When the isolated-molecule (gas-phase) reaction Ta(N(CH3)2)5 + N2H4 → Ta(N(CH3)2)4(NH2NH) + HN(CH3)2 is calculated with ωB97X-D3(BJ), the r(Ta–N) of the reacting bond in the first reactant is 2.02 Å, the Mayer bond order in reactant 1 of the Ta–N bond involved in the reaction is 1.10, the Hirshfeld partial charge on the Ta atom of the first reactant is 0.73 e, the d(H–N) of the reacting bond in the second reactant is 1.02 Å and the MBO of the reacting H–N bond in reactant 2 is 0.99.

We ran ωB97X-D3(BJ) on the gas-phase Br/N(CH3)2 exchange between TaBr5 and Al(N(CH3)2)3 yielding Ta(N(CH3)2)Br4 and Al(N(CH3)2)2Br and found that its d(Ta–N) of the new bond in the first product is 1.90 Å, its Mayer's bond order for the new tantalum-nitrogen bond in the first-listed product is 1.37, its Hirshfeld partial charge on the Ta atom of the first product is 0.55 e, its d(Al–Br) of the new bond in the second product is 2.26 Å, its Al–Br Mayer bond order in the second product (new bond) is 1.12 and its q(Al) (Hirshfeld, second product) is 0.54 e.